inverse perovskite Sr₃GeO (Pnma, No. 62) / GW (G0W0@r²SCAN) / computed band gap E_g: 0.99 eV